Relaxed structures from a DFT study of the reaction Ge-Se + HF → Ge-F + H-Se of one molecule with one Ge-Se bond in amorphous GeSe

They can include metastable forms, forms that only their symmetry keeps from distorting, and reference structures, such as a clean host or a free molecule. Many lattices were held, and may come from another functional. Learned potentials proposed many of the starting structures, and made any amorphous part.

A cell of the film after the reaction (1 F, 52 Ge, 1 H and 52 Se atoms), relaxed in r2SCAN+rVV10:
106
Lattice="14.0916 0.0484 0.2731 0.0524 14.2498 0.4409 0.2779 0.4466 14.1601" pbc="T T T"
Se 13.588 0.58 0.426
Se 2.874 1.539 0.409
Se 6.061 2.264 0.395
Se 10.536 6.352 0.466
Ge 0.761 6.394 0.799
Ge 3.319 6.715 0.827
Ge 0.705 2.468 0.882
Se 8.831 13.575 0.972
Ge 8.079 3.409 1.271
Se 1.831 10.545 1.539
Se 11.391 3.384 1.762
Ge 8.827 1.128 2.037
Ge 4.533 1.502 2.429
Ge 3.293 8.791 2.352
Ge 8.593 11.635 2.483
Se 4.607 13.295 2.556
Se 3.617 5.152 2.813
Ge 5.978 6.336 2.811
Se 5.492 9.726 2.753
Ge 13.182 6.54 2.972
Se 12.65 8.86 3.041
Ge 10.985 1.466 3.158
Se 0.537 2.673 3.247
Se 0.777 13.177 3.195
Se 8.865 7.983 3.432
Se 7.41 4.274 3.529
Ge 11.503 4.85 3.61
Ge 6.607 12.807 3.713
Ge 13.297 0.667 3.771
Se 7.348 0.776 3.952
Se 10.415 12.469 4.016
Ge 9.272 5.766 4.199
Se 2.313 8.382 4.591
Se 0.228 5.892 4.791
Ge 5.772 9.281 5.077
Ge 3.239 6.041 5.224
Se 3.198 0.763 5.259
Se 5.755 6.76 5.28
Se 10.341 2.045 5.371
Ge 12.087 8.913 5.368
Ge 8.267 9.253 5.42
Ge 1.417 13.318 5.487
Ge 12.769 3.892 5.57
Ge 10.313 10.676 5.605
Se 13.477 0.239 6.118
Se 13.829 10.443 6.08
Se 6.263 12.171 6.051
Ge 9.111 14.067 6.128
Ge 3.629 9.635 6.269
Ge 9.037 5.818 6.64
Ge 1.752 2.25 6.872
Ge 13.071 7.183 6.99
Ge 2.592 11.785 7.07
Ge 4.46 13.45 7.169
Se 11.369 5.311 7.271
Se 8.801 8.054 7.409
Se 7.448 0.782 7.819
Se 3.779 3.575 7.787
Se 10.573 11.703 7.775
Ge 7.57 4.15 7.901
Se 4.003 8.337 8.192
Ge 12.847 10.942 8.183
Ge 1.978 6.854 8.335
Se 1.642 0.519 8.713
Se 11.156 0.708 8.716
Ge 1.022 11.244 8.956
Se 13.643 3.785 9.256
Se 12.411 8.909 9.399
Ge 5.207 14.445 9.363
Ge 9.53 3.996 9.515
Ge 0.736 8.784 9.471
Ge 8.936 0.586 9.614
Se 6.5 5.74 9.583
Se 5.594 11.998 9.741
Ge 11.598 2.754 9.843
Ge 3.001 3.84 9.983
Ge 1.055 2.278 10.183
Se 10.183 6.045 10.586
Se 2.639 6.059 10.614
Ge 8.672 9.741 10.57
Ge 8.097 7.223 10.815
Se 8.455 2.467 11.203
Se 9.17 12.867 11.336
Se 4.578 2.758 11.427
Ge 0.906 11.953 11.377
Ge 6.618 4.195 11.605
Ge 6.859 12.317 11.675
Ge 1.012 9.467 11.847
Se 13.02 13.234 12.113
Ge 13.68 1.212 12.209
Se 11.668 2.42 12.2
Se 3.337 9.245 12.35
Se 10.523 9.488 12.345
Se 7.024 10.071 12.435
Se 2.72 13.097 12.433
Ge 12.038 7.411 12.517
Se 5.959 14.061 12.958
Se 7.496 6.743 13.19
Ge 9.448 5.074 13.415
Se 0.704 4.794 13.616
Ge 4.315 4.044 13.723
Ge 3.297 11.192 13.697
H 7.158 14.058 13.856
Se 13.846 8.656 14.022
Ge 8.974 8.73 14.207
F 4.978 11.286 14.21

A cell of the film with the gas or its products, at a minimum along the reaction's path (1 F, 52 Ge, 1 H and 52 Se atoms), relaxed in r2SCAN+rVV10:
106
Lattice="14.1155 0.3093 -0.1191 0.3107 13.9028 0.3472 -0.1155 0.3459 13.9422" pbc="T T T"
Se 11.032 13.746 0.404
Ge 12.888 8.225 0.459
H 9.565 10.289 0.478
Ge 9.56 6.991 0.735
Ge 11.003 2.127 0.752
Se 4.261 5.105 0.9
Se 0.439 10.787 0.899
Se 11.729 6.113 0.961
Se 6.733 0.672 1.067
Se 0.857 7.131 1.455
Ge 5.395 11.489 1.454
Ge 13.298 2.19 1.622
Ge 7.257 3.447 1.866
Se 7.641 5.985 1.881
Ge 3.878 9.586 2.076
Se 9.397 8.914 2.178
Ge 1.828 13.325 2.225
Se 0.235 3.897 2.322
Se 2.928 1.521 2.396
Ge 1.458 9.243 2.433
Ge 11.717 9.387 2.37
Ge 9.769 12.652 2.362
Ge 9.503 2.629 2.581
Ge 6.842 12.784 3.142
Se 4.833 7.724 3.262
Se 11.823 11.568 3.275
Se 13.58 0.7 3.491
Ge 5.526 2.986 3.617
Ge 4.754 0.541 3.745
Se 9.725 0.595 3.771
Se 10.579 4.313 3.852
Se 3.183 11.851 3.895
Se 12.499 8.057 4.327
Se 3.807 4.493 4.359
Ge 2.357 2.58 4.569
Ge 0.496 9.001 4.742
Se 7.39 10.021 4.702
Ge 13.968 2.644 5.014
Se 7.234 3.533 5.196
Ge 5.536 8.606 5.348
Ge 11.367 2.909 5.699
Se 9.072 7.061 5.813
Se 1.985 7.554 5.871
Ge 10.733 9.303 5.858
Se 14.121 11.267 5.851
Ge 7.724 0.998 5.953
Se 3.833 1.132 6.028
Ge 2.276 11.688 6.069
Ge 6.702 6.841 6.701
Ge 3.975 10.01 6.775
Ge 7.608 10.821 6.912
Se 0.059 0.527 6.988
Ge 5.925 4.441 7.085
Se 12.132 4.976 7.074
Se 9.398 12.428 7.137
Se 9.542 2.189 7.367
Se 5.507 11.818 7.363
Se 2.314 4.812 7.681
Ge 9.991 5.942 7.75
Ge 2.689 13.525 7.778
Ge 0.803 6.773 7.995
Se 12.021 9.018 7.958
Ge 8.311 4.155 8.062
Se 6.482 0.636 8.293
Ge 8.236 9.293 8.765
Se 6.392 7.76 8.942
Ge 13.922 1.926 9.059
Ge 10.288 7.93 9.186
Ge 3.226 9.676 9.173
Ge 8.489 12.997 9.32
Ge 12.289 3.875 9.467
Se 1.05 10.848 9.553
Ge 5.503 2.653 9.789
Ge 12.108 12.468 9.822
Ge 2.006 4.122 9.897
Se 2.06 1.791 10.04
Se 2.414 7.644 10.166
Se 7.695 4.037 10.408
Se 8.213 10.936 10.522
Se 14.016 5.276 10.576
Se 10.146 14.09 10.611
Se 4.489 11.057 10.702
Se 13.642 14.09 10.923
Se 3.958 4.654 11.232
Ge 0.691 9.092 11.305
Ge 2.346 12.443 11.262
Se 5.565 0.786 11.406
Ge 10.911 6.986 11.423
Ge 12.439 8.985 11.866
Se 12.341 11.356 12.026
Ge 8.646 2.666 12.201
Ge 5.527 9.337 12.3
Se 8.867 7.9 12.459
Se 10.687 3.79 12.726
Ge 8.734 13.986 12.862
Ge 1.783 10.597 12.956
Ge 3.24 3.754 13.432
Se 6.766 3.824 13.428
Ge 4.643 1.46 13.522
Ge 6.121 6.334 13.617
Se 0.233 1.591 13.705
Ge 0.68 4.064 13.745
Se 3.468 8.956 13.709
Se 6.738 10.872 13.826
F 9.908 11.281 13.877
Se 3.662 13.225 14.182

A cell of the film after the reaction (1 F, 52 Ge, 1 H and 52 Se atoms), relaxed in r2SCAN+rVV10:
106
Lattice="14.1155 0.3093 -0.1191 0.3107 13.9028 0.3472 -0.1155 0.3459 13.9422" pbc="T T T"
Se 11.007 13.771 0.418
Ge 12.835 8.274 0.466
Ge 11.027 2.156 0.738
Se 4.281 5.156 0.812
Se 11.658 6.162 0.833
Se 0.491 10.846 0.916
Se 6.779 0.737 1.085
Se 0.84 7.182 1.405
Se 7.614 6.326 1.467
Ge 5.454 11.524 1.504
Ge 13.321 2.209 1.636
Ge 7.292 3.763 1.804
H 8.908 9.802 2.018
Ge 3.92 9.62 2.116
Se 0.23 3.94 2.292
Ge 1.882 13.329 2.258
Se 2.944 1.571 2.383
Ge 1.49 9.265 2.425
Ge 11.741 9.463 2.404
Ge 9.804 12.703 2.407
Ge 9.506 2.778 2.516
Se 9.529 8.735 2.84
Ge 6.861 12.869 3.17
Se 4.831 7.732 3.3
Se 11.92 11.67 3.264
Se 13.61 0.731 3.509
Ge 5.569 3.122 3.545
Ge 4.806 0.666 3.712
Se 9.712 0.731 3.726
Se 10.645 4.396 3.817
Se 3.264 11.876 3.929
Se 3.819 4.571 4.323
Se 12.572 8.131 4.311
Ge 2.381 2.643 4.555
Se 7.255 10.084 4.736
Ge 0.555 9.053 4.75
Ge 13.995 2.652 5.058
Se 7.274 3.614 5.148
Ge 5.481 8.607 5.413
Ge 11.382 2.942 5.649
Ge 10.756 9.419 5.738
Se 9.023 7.096 5.802
Se 14.167 11.336 5.827
Ge 7.744 1.061 5.881
Se 1.985 7.581 5.919
Se 3.868 1.21 6.006
Ge 2.322 11.727 6.09
Ge 6.698 6.856 6.727
Ge 3.942 10.001 6.854
Ge 7.573 10.845 6.943
Se 0.09 0.529 7.01
Ge 5.945 4.451 7.066
Se 12.144 4.981 7.056
Se 9.368 12.465 7.108
Se 9.552 2.22 7.312
Se 5.468 11.809 7.457
Se 2.337 4.828 7.686
Ge 10.012 5.996 7.718
Se 12.112 9.147 7.812
Ge 2.758 13.581 7.774
Ge 8.332 4.19 8.037
Ge 0.744 6.737 7.989
Se 6.462 0.63 8.226
Ge 8.299 9.315 8.76
Se 6.463 7.773 8.973
Ge 10.447 8.028 9.05
Ge 13.901 1.878 9.115
Ge 3.185 9.681 9.258
Ge 8.476 13.024 9.303
Ge 12.281 3.874 9.461
Se 1.067 10.941 9.6
Ge 5.491 2.546 9.722
Ge 2.008 4.09 9.884
Ge 11.953 12.47 9.979
Se 2.051 1.76 10.072
Se 2.244 7.674 10.239
Se 7.638 3.908 10.338
Se 8.217 10.964 10.516
Se 14.03 5.266 10.551
Se 10.084 14.185 10.595
Se 4.515 11.068 10.753
Se 13.604 14.049 10.99
Ge 11.215 6.972 11.131
Se 3.955 4.644 11.196
Ge 0.603 9.185 11.346
Ge 2.413 12.463 11.348
Se 5.587 0.723 11.404
Se 8.816 6.994 11.787
Ge 12.319 9.117 11.942
Ge 8.649 2.676 12.191
Se 11.875 11.421 12.236
Ge 5.66 9.422 12.371
Se 10.727 3.754 12.668
Ge 8.673 14.034 12.877
Ge 1.828 10.601 12.988
Ge 6.004 6.312 13.288
Ge 3.242 3.762 13.393
Se 6.765 3.823 13.392
Ge 4.689 1.473 13.518
Se 0.252 1.585 13.727
Ge 0.686 4.06 13.73
Se 3.552 9.007 13.727
F 9.691 9.032 13.882
Ge 9.452 7.258 14.005
Se 6.886 10.884 13.973
Se 3.719 13.228 14.206

A cell of the film with the gas or its products, at a minimum along the reaction's path (1 F, 52 Ge, 1 H and 52 Se atoms), relaxed in r2SCAN+rVV10:
106
Lattice="14.0916 0.0484 0.2731 0.0524 14.2498 0.4409 0.2779 0.4466 14.1601" pbc="T T T"
Se 13.524 0.586 0.414
Se 2.836 1.553 0.4
Se 5.994 2.28 0.353
Se 10.673 6.443 0.465
Ge 0.748 6.414 0.769
Ge 3.275 6.802 0.809
Ge 0.658 2.471 0.851
Se 8.547 13.666 0.973
Ge 8.021 3.445 1.197
Se 2.035 10.8 1.312
Se 11.389 3.396 1.726
Ge 8.74 1.187 2.039
Ge 3.284 8.935 2.237
Ge 4.468 1.609 2.432
Ge 8.477 11.736 2.501
Ge 5.976 6.415 2.734
Se 5.509 9.779 2.666
Se 3.598 5.258 2.753
Se 4.475 13.374 2.761
Ge 13.139 6.589 2.906
Se 12.663 8.921 2.957
Ge 10.931 1.493 3.132
Se 0.498 2.683 3.216
Se 0.739 13.196 3.194
Se 8.863 8.01 3.369
Se 7.368 4.334 3.456
Ge 11.482 4.881 3.563
Ge 13.241 0.682 3.754
Ge 6.551 12.904 3.803
Se 7.308 0.87 4.012
Se 10.327 12.581 4.019
Ge 9.247 5.79 4.145
Se 2.288 8.52 4.49
Se 0.208 5.955 4.728
Ge 5.754 9.332 5.006
Ge 3.191 6.185 5.157
Se 5.73 6.833 5.201
Se 3.159 0.828 5.27
Ge 12.058 8.954 5.283
Ge 8.25 9.289 5.345
Se 10.331 2.106 5.357
Ge 12.766 3.932 5.514
Ge 10.285 10.719 5.54
Ge 1.386 13.367 5.48
Se 13.802 10.457 6.048
Se 13.433 0.275 6.105
Se 6.233 12.238 6.124
Ge 9.096 14.14 6.143
Ge 3.612 9.7 6.221
Ge 9.034 5.837 6.59
Ge 1.677 2.313 6.841
Ge 13.043 7.213 6.916
Ge 2.569 11.84 7.057
Se 11.358 5.316 7.221
Ge 4.407 13.522 7.205
Se 8.796 8.085 7.331
Se 10.534 11.685 7.733
Se 3.702 3.629 7.788
Se 7.309 0.758 7.875
Ge 7.575 4.173 7.854
Se 3.984 8.313 8.084
Ge 12.81 10.949 8.143
Ge 1.854 6.944 8.202
Se 1.592 0.538 8.632
Se 10.96 0.534 8.769
Ge 0.964 11.332 8.908
Se 13.522 3.67 9.205
Ge 0.767 8.883 9.428
Se 12.434 8.938 9.408
Ge 5.056 14.528 9.431
Ge 9.507 3.943 9.475
Se 6.598 5.806 9.516
Ge 8.74 0.56 9.687
Ge 11.503 2.608 9.812
Se 5.344 12.064 9.818
Ge 2.868 3.873 9.96
Ge 0.974 2.234 10.16
Se 2.232 6.063 10.495
Ge 8.819 9.69 10.473
Se 10.34 5.918 10.562
Ge 8.309 7.176 10.755
Se 8.366 2.528 11.205
Ge 0.827 12.04 11.318
Se 4.496 2.897 11.441
Ge 6.573 4.313 11.57
Se 8.825 12.939 11.579
Ge 1.139 9.598 11.81
Ge 6.605 12.069 11.779
F 4.971 6.818 11.945
Se 3.511 9.673 12.144
Se 12.892 13.204 12.105
Ge 13.601 1.165 12.192
Se 11.586 2.364 12.178
H 4.517 7.623 12.161
Se 7.007 9.787 12.194
Se 10.585 9.587 12.339
Se 2.532 13.378 12.265
Ge 12.125 7.545 12.487
Se 7.729 6.699 13.144
Ge 9.664 5.06 13.43
Ge 3.583 11.675 13.521
Se 0.688 4.811 13.582
Ge 4.233 4.104 13.754
Se 5.678 12.772 13.868
Se 13.965 8.749 13.975
Ge 9.047 8.719 14.173

A cell of the film with the gas or its products, at a minimum along the reaction's path (1 F, 52 Ge, 1 H and 52 Se atoms), relaxed in r2SCAN+rVV10:
106
Lattice="14.0916 0.0484 0.2731 0.0524 14.2498 0.4409 0.2779 0.4466 14.1601" pbc="T T T"
Se 13.546 0.602 0.422
Se 2.858 1.549 0.44
Se 6.017 2.284 0.366
Se 10.619 6.469 0.462
Ge 0.782 6.463 0.749
Ge 3.328 6.852 0.742
Ge 0.683 2.489 0.862
Se 8.569 13.67 1.004
Ge 8.042 3.455 1.209
Se 2.054 10.854 1.386
Se 11.406 3.416 1.719
Ge 8.757 1.198 2.06
Ge 3.311 8.963 2.223
Ge 4.507 1.62 2.461
Ge 8.512 11.753 2.548
Se 3.623 5.289 2.725
Ge 5.999 6.44 2.718
Se 5.542 9.801 2.669
Se 4.517 13.388 2.783
Ge 13.17 6.623 2.889
Se 12.685 8.954 2.954
Ge 10.952 1.522 3.139
Se 0.516 2.706 3.227
Se 0.74 13.217 3.204
Se 8.898 8.032 3.37
Se 7.39 4.358 3.456
Ge 11.514 4.909 3.548
Ge 13.257 0.71 3.769
Ge 6.583 12.918 3.838
Se 7.339 0.887 4.046
Ge 9.278 5.81 4.139
Se 10.359 12.613 4.062
Se 2.322 8.523 4.474
Se 0.236 5.984 4.71
Ge 5.782 9.348 5.005
Ge 3.233 6.184 5.121
Se 5.761 6.846 5.189
Se 3.174 0.829 5.27
Ge 12.089 8.977 5.28
Ge 8.279 9.3 5.349
Se 10.358 2.143 5.366
Ge 12.802 3.964 5.501
Ge 1.389 13.376 5.491
Ge 10.312 10.732 5.563
Se 13.444 0.3 6.118
Se 13.835 10.469 6.06
Se 6.251 12.241 6.148
Ge 3.633 9.71 6.21
Ge 9.145 14.172 6.166
Ge 9.079 5.842 6.585
Ge 1.701 2.312 6.84
Ge 13.08 7.24 6.905
Ge 2.582 11.844 7.06
Se 11.402 5.341 7.222
Ge 4.418 13.526 7.215
Se 8.819 8.087 7.332
Se 3.733 3.606 7.81
Ge 7.618 4.152 7.811
Se 10.565 11.675 7.764
Se 7.303 0.734 7.906
Se 4.026 8.33 8.082
Ge 1.899 6.979 8.186
Ge 12.844 10.945 8.162
Se 1.602 0.524 8.623
Se 10.956 0.534 8.791
Ge 0.995 11.337 8.924
Se 13.535 3.656 9.191
Se 12.484 8.933 9.433
Ge 5.045 14.524 9.45
Ge 9.509 3.944 9.475
Se 6.6 5.77 9.459
Ge 0.817 8.895 9.461
Ge 8.736 0.561 9.717
Ge 11.507 2.614 9.817
Se 5.299 12.051 9.846
Ge 2.877 3.808 9.972
Ge 0.965 2.208 10.151
Ge 8.768 9.698 10.443
Se 10.317 5.941 10.539
Se 2.209 6.021 10.5
Ge 8.273 7.177 10.719
Se 8.372 2.538 11.209
H 4.062 6.512 11.338
Ge 0.844 12.047 11.33
Se 4.506 2.892 11.473
Ge 6.569 4.339 11.559
Se 8.804 12.932 11.598
F 4.883 6.606 11.85
Ge 1.184 9.612 11.846
Ge 6.578 12.068 11.797
Se 12.9 13.205 12.109
Ge 13.604 1.164 12.203
Se 11.605 2.387 12.184
Se 6.97 9.775 12.177
Se 3.525 9.593 12.347
Se 10.543 9.573 12.3
Se 2.532 13.39 12.29
Ge 12.089 7.535 12.491
Se 7.674 6.71 13.113
Ge 9.627 5.087 13.426
Se 0.725 4.827 13.594
Ge 3.565 11.681 13.557
Ge 4.248 4.101 13.796
Se 5.672 12.771 13.89
Se 13.94 8.763 13.958
Ge 8.967 8.76 14.126

A cell of the film with the gas or its products, at a minimum along the reaction's path (1 F, 52 Ge, 1 H and 52 Se atoms), relaxed in r2SCAN+rVV10:
106
Lattice="14.0916 0.0484 0.2731 0.0524 14.2498 0.4409 0.2779 0.4466 14.1601" pbc="T T T"
Se 6.026 2.205 0.333
Se 13.572 0.62 0.375
Se 2.842 1.587 0.361
Se 10.566 6.358 0.461
Ge 0.666 2.527 0.829
Ge 0.653 6.485 0.8
Ge 3.186 6.762 0.788
Se 8.647 13.619 0.956
Ge 8.027 3.397 1.201
Se 2.103 10.755 1.169
Se 11.399 3.386 1.72
Ge 8.786 1.146 2.026
Ge 3.337 8.906 2.197
Ge 4.472 1.601 2.386
Ge 8.529 11.692 2.482
Se 5.543 9.772 2.643
Se 3.595 5.233 2.714
Ge 5.977 6.388 2.696
Se 4.488 13.356 2.714
Ge 13.117 6.559 2.97
Se 12.628 8.885 3.036
Ge 10.975 1.46 3.099
Se 0.525 2.638 3.204
Se 0.742 13.106 3.153
Se 7.348 4.302 3.444
Se 8.874 7.986 3.38
Ge 11.468 4.837 3.587
Ge 13.278 0.624 3.701
Ge 6.57 12.865 3.749
Se 7.347 0.818 3.986
Se 10.365 12.519 4.031
Ge 9.231 5.756 4.143
Se 2.306 8.496 4.448
Se 0.208 5.912 4.763
Ge 5.768 9.322 4.991
Ge 3.206 6.161 5.124
Se 3.159 0.714 5.196
Se 5.737 6.81 5.158
Se 10.36 2.041 5.325
Ge 12.077 8.913 5.368
Ge 8.264 9.264 5.358
Ge 12.755 3.874 5.534
Ge 1.372 13.258 5.452
Ge 10.312 10.682 5.6
Se 13.85 10.382 6.105
Se 6.249 12.193 6.071
Ge 9.136 14.073 6.104
Ge 3.613 9.663 6.197
Se 13.488 14.46 6.491
Ge 9.002 5.807 6.583
Ge 1.728 2.224 6.75
Ge 13.056 7.147 6.971
Ge 2.563 11.774 7.079
Se 11.327 5.282 7.217
Ge 4.412 13.456 7.16
Se 8.765 8.045 7.346
Se 3.837 3.422 7.628
Se 7.373 0.771 7.828
Se 10.597 11.666 7.782
Ge 7.567 4.146 7.881
Se 4.045 8.275 8.054
Ge 12.87 10.889 8.206
Ge 1.977 6.844 8.271
Se 1.561 0.468 8.56
Se 11.041 0.623 8.734
Ge 5.053 0.299 8.897
Ge 1.015 11.263 8.995
Se 13.612 3.719 9.166
Ge 9.553 3.996 9.461
Se 6.562 5.774 9.549
Ge 0.839 8.802 9.463
Se 12.499 8.872 9.463
Ge 8.82 0.614 9.64
Ge 11.576 2.693 9.797
Ge 3.049 3.698 9.817
Se 5.491 12.107 9.813
Ge 1.042 2.212 10.072
Se 2.695 5.897 10.468
Ge 8.841 9.71 10.483
Se 10.296 5.987 10.566
Ge 8.238 7.204 10.754
Se 8.447 2.538 11.202
Se 4.607 2.668 11.354
Ge 0.845 11.913 11.451
Se 8.967 12.996 11.528
Ge 6.577 4.223 11.563
Ge 6.741 12.195 11.787
Ge 1.217 9.292 11.91
Se 3.811 9.983 11.959
Se 12.947 13.243 12.069
Ge 13.67 1.192 12.15
Se 11.678 2.439 12.156
Se 2.547 13.439 12.185
Se 10.588 9.507 12.344
Se 7.117 9.917 12.272
F 2.103 7.761 12.468
Ge 12.132 7.469 12.552
Se 7.578 6.748 13.126
H 4.005 8.998 13.054
Ge 9.504 5.065 13.387
Ge 3.715 11.898 13.504
Ge 4.334 4.041 13.612
Se 0.709 4.882 13.588
Se 5.803 12.976 13.855
Se 13.785 8.818 14.086
Ge 9.02 8.712 14.183

A cell of the film after the reaction (1 F, 52 Ge, 1 H and 52 Se atoms), relaxed in r2SCAN+rVV10:
106
Lattice="14.0916 0.0484 0.2731 0.0524 14.2498 0.4409 0.2779 0.4466 14.1601" pbc="T T T"
Se 6.037 2.212 0.326
Se 13.579 0.612 0.363
Se 2.851 1.575 0.353
Se 10.593 6.383 0.466
Ge 3.226 6.754 0.744
Ge 0.675 2.523 0.809
Ge 0.684 6.49 0.775
Se 8.653 13.611 0.969
Ge 8.045 3.401 1.19
Se 2.099 10.757 1.227
Se 11.406 3.39 1.704
Ge 8.789 1.148 2.025
Ge 3.364 8.89 2.177
Ge 4.483 1.609 2.374
Ge 8.542 11.699 2.514
Se 5.566 9.766 2.633
Se 3.613 5.219 2.69
Ge 5.995 6.378 2.691
Se 4.509 13.36 2.708
Ge 13.128 6.571 2.935
Se 12.628 8.896 3.01
Ge 10.982 1.471 3.089
Se 0.723 13.104 3.143
Se 0.535 2.639 3.186
Se 7.372 4.298 3.438
Se 8.887 7.983 3.389
Ge 11.489 4.845 3.569
Ge 13.279 0.634 3.695
Ge 6.581 12.872 3.763
Se 7.36 0.822 3.997
Ge 9.252 5.752 4.143
Se 10.356 12.549 4.084
Se 2.327 8.469 4.43
Se 0.218 5.928 4.734
Ge 5.776 9.314 4.98
Ge 3.226 6.132 5.095
Se 3.155 0.698 5.178
Se 5.749 6.801 5.154
Se 10.377 2.058 5.317
Ge 12.07 8.906 5.343
Ge 8.266 9.258 5.367
Ge 1.359 13.25 5.442
Ge 12.796 3.89 5.508
Ge 10.312 10.676 5.617
Se 13.847 10.363 6.092
Se 6.249 12.191 6.078
Ge 9.16 14.099 6.111
Ge 3.619 9.658 6.175
Se 13.486 14.472 6.485
Ge 9.028 5.8 6.586
Ge 1.743 2.2 6.742
Ge 13.063 7.152 6.953
Ge 2.551 11.758 7.058
Se 11.353 5.272 7.212
Ge 4.397 13.439 7.152
Se 8.776 8.038 7.351
Se 3.901 3.303 7.63
Se 10.61 11.643 7.802
Se 7.293 0.743 7.891
Ge 7.595 4.143 7.884
Se 4.058 8.296 8.054
Ge 2.012 6.821 8.226
Ge 12.88 10.858 8.203
Se 1.537 0.427 8.536
Se 10.98 0.626 8.726
Ge 1.022 11.244 8.981
Se 13.615 3.687 9.156
Ge 0.868 8.776 9.425
Ge 5.028 14.505 9.366
Ge 9.565 4.007 9.479
Se 6.578 5.773 9.539
Se 12.518 8.847 9.471
Ge 8.773 0.634 9.673
Ge 11.572 2.68 9.795
Ge 3.07 3.644 9.793
Se 5.525 12.022 9.803
Ge 1.045 2.175 10.053
Se 2.723 5.853 10.418
Ge 8.826 9.715 10.494
Se 10.314 6.006 10.564
Ge 8.247 7.204 10.758
H 4.23 10.734 10.995
Se 8.451 2.573 11.233
Se 4.623 2.639 11.348
Ge 0.851 11.868 11.441
Ge 6.562 4.24 11.565
Se 8.948 13.01 11.555
Ge 6.739 12.181 11.817
Ge 1.272 9.244 11.875
Se 12.952 13.212 12.048
Ge 13.676 1.157 12.135
Se 11.685 2.407 12.149
Se 3.808 9.841 12.185
Se 2.548 13.403 12.165
Se 10.583 9.53 12.346
Se 7.111 9.905 12.295
F 2.084 7.672 12.443
Ge 12.145 7.505 12.549
Se 7.603 6.745 13.133
Ge 9.548 5.08 13.388
Ge 3.682 11.877 13.538
Ge 4.337 4.031 13.588
Se 0.728 4.879 13.569
Se 5.772 12.977 13.861
Se 13.831 8.842 14.063
Ge 9.028 8.718 14.193

A cell of the film with the gas or its products, at a minimum along the reaction's path (1 F, 52 Ge, 1 H and 52 Se atoms), relaxed in r2SCAN+rVV10:
106
Lattice="14.1155 0.3093 -0.1191 0.3107 13.9028 0.3472 -0.1155 0.3459 13.9422" pbc="T T T"
Se 11.079 13.923 0.268
Ge 12.951 8.239 0.474
Ge 9.611 7.129 0.696
Ge 10.969 2.26 0.784
Se 0.427 10.83 0.815
Se 6.676 0.727 0.954
Se 4.29 5.131 0.982
Se 11.736 6.188 1.04
Ge 5.258 11.528 1.186
Se 0.907 7.173 1.505
Ge 13.25 2.358 1.698
Se 9.458 9.213 1.863
Ge 3.848 9.606 1.933
Ge 7.271 3.672 2.05
Se 7.747 6.147 1.994
Ge 1.716 13.554 2.041
Ge 9.84 12.637 2.108
Ge 11.754 9.481 2.281
Se 2.977 1.552 2.356
Se 0.299 3.992 2.424
Ge 1.444 9.328 2.396
Ge 9.469 2.658 2.651
Ge 6.755 12.716 2.795
Se 11.911 11.675 3.115
Se 4.809 7.807 3.198
Se 13.57 0.793 3.499
Se 9.641 0.477 3.622
Ge 5.617 2.712 3.757
Se 3.099 11.966 3.885
Se 10.677 4.244 3.962
Ge 4.759 13.904 4.003
Se 12.487 8.158 4.284
Se 3.972 4.388 4.478
Ge 2.43 2.562 4.573
Se 7.412 10.133 4.637
Ge 0.49 9.065 4.71
H 8.111 13.903 4.753
Ge 14.039 2.684 5.085
Ge 5.569 8.708 5.263
F 7.305 13.733 5.306
Se 7.302 3.334 5.437
Se 9.205 7.222 5.73
Se 1.954 7.599 5.848
Ge 10.792 9.489 5.807
Se 14.138 11.369 5.773
Se 3.878 0.961 5.905
Ge 11.457 3.044 5.974
Ge 2.296 11.725 6.122
Ge 8.426 1.25 6.47
Ge 6.796 6.93 6.536
Ge 4.015 10.05 6.772
Ge 7.629 10.865 6.871
Se 0.099 0.567 7.071
Ge 5.998 4.581 7.108
Se 12.238 5.181 7.168
Se 9.562 12.263 7.215
Se 5.53 11.859 7.378
Se 2.321 4.856 7.698
Ge 10.082 6.233 7.741
Ge 2.722 13.558 7.828
Se 12.118 9.239 7.901
Se 9.828 2.698 7.991
Ge 0.771 6.808 7.972
Se 6.695 0.74 8.219
Ge 8.343 4.556 8.217
Ge 8.241 9.363 8.726
Se 6.467 7.738 8.825
Ge 13.898 1.953 9.179
Ge 10.395 8.18 9.158
Ge 3.199 9.724 9.154
Ge 8.548 12.967 9.293
Se 1.013 10.891 9.456
Ge 12.321 4.045 9.588
Ge 5.562 3.009 9.803
Ge 2.029 4.186 9.92
Ge 12.075 12.431 9.966
Se 2.051 1.858 10.13
Se 2.343 7.712 10.183
Se 8.062 10.975 10.509
Se 7.649 4.475 10.569
Se 10.188 14.086 10.576
Se 14.126 5.407 10.679
Se 4.47 11.079 10.68
Se 13.655 14.075 11.042
Se 4.013 4.726 11.233
Ge 2.315 12.503 11.202
Se 5.617 1.029 11.277
Ge 10.965 7.047 11.321
Ge 0.657 9.186 11.252
Ge 12.445 9.021 11.917
Ge 8.638 2.918 12.198
Ge 5.491 9.286 12.193
Se 11.882 11.309 12.18
Se 8.877 7.84 12.388
Se 10.699 3.974 12.787
Ge 8.718 14.214 12.809
Ge 1.795 10.647 12.896
Ge 4.647 1.541 13.414
Ge 3.282 3.812 13.461
Se 6.815 3.935 13.578
Se 3.408 8.93 13.626
Se 6.697 10.829 13.714
Se 0.19 1.73 13.756
Ge 0.725 4.207 13.823
Ge 6.162 6.429 13.756
Se 3.569 13.365 13.951
